Calculated properties

With r2SCAN meta-GGA, we obtain for a substitutional tin impurity at the indium site (Sn_In) (site 2 of 6) in In6GaN2As5 in Cm (1 in 18) a length of lattice vector a of 7.022 Å, a unit-cell parameter b of 4.054 Å, a c of 23.55 Å, an average distance from the impurity site to the 4 nearest atoms of 2.580 Å and a lattice volume change on a per-atom basis of 0.500 %.
With r2SCAN meta-GGA, we obtain for Pb3CdTe4 in R-3m a length of lattice vector a of 4.540 Å and a c of 44.45 Å.
With r2SCAN meta-GGA, we obtain for V3Mn2Fe in P4/mmm (remark: doubtful) a length of lattice vector a of 2.983 Å and a c of 8.975 Å.
With r2SCAN meta-GGA, we obtain for a substitutional antimony impurity at the titanium site (Sb_Ti) in ramsdellite-type TiO2 (12.5% Sb) a length of lattice vector a of 9.573 Å, a unit-cell parameter b of 3.000 Å, a c of 4.877 Å, an average distance from the impurity site to the 6 nearest atoms of 2.019 Å and a lattice volume change on a per-atom basis of 2.984 %.
With DFT (PBEsol), we obtain for a film with its surfaces parallel to the (100) planes of KNa2VO4 (about 14 Å thick (on the ordered crystal's own axes)) a length of lattice vector a of 5.728 Å, a unit-cell parameter b of 7.289 Å, a nearest-neighbor distance averaged over all atoms of 1.973 Å and a thickness d from the bottommost to the topmost atom of 13.28 Å.
Calculations on MgHg2Te3 in P3m1 with r2SCAN meta-GGA yield a length of lattice vector a of 4.632 Å and a c of 22.55 Å.
With r2SCAN meta-GGA, we obtain for Cd substituting for In (4-fold site) in MgLa2Zn4In3 in C222 (1 in 9) a length of lattice vector a of 6.346 Å, a unit-cell parameter b of 6.358 Å, a c of 11.30 Å, an average distance from the impurity site to the 4 nearest atoms of 2.715 Å and a lattice volume change on a per-atom basis of 0.016 %.
Calculations on HfZr2N in Cmc21 with r2SCAN meta-GGA yield a length of lattice vector a of 3.237 Å, a unit-cell parameter b of 17.01 Å and a c of 5.203 Å.
Calculations on Mg2HfPt3 in P-3m1 with r2SCAN meta-GGA yield a length of lattice vector a of 4.559 Å, a c of 11.09 Å, a mass per unit volume of 13.51 g cm⁻³, a nearest-neighbor distance averaged over all atoms of 2.740 Å and a shortest nearest-neighbor distance of 2.695 Å.
In experiments on BaZrO3 (cubic, Pm-3m), the density is 6.26 g/cm³ (theoretical density). Calculations on BaZrO3 in I4/mcm with HSE06 hybrid DFT yield a length of lattice vector a of 5.928 Å, a c of 8.389 Å, a mass per unit volume of 6.231 g cm⁻³, a nearest-neighbor distance averaged over all atoms of 2.260 Å and an average distance d_avg from Ba to the 12 nearest atoms of 2.965 Å.
Calculations on Ni2V2O7 in C2 with r2SCAN meta-GGA yield a length of lattice vector a of 12.88 Å, a unit-cell parameter b of 8.411 Å and a c of 7.066 Å.
Calculations on a substitutional thallium impurity at the gallium site (Tl_Ga) in Ir2InGa in P4/mmm (1 in 8) with r2SCAN meta-GGA yield a length of lattice vector a of 3.006 Å, a c of 6.899 Å, an average distance from the impurity site to the 8 nearest atoms of 2.719 Å and a lattice volume change on a per-atom basis of 1.829 %.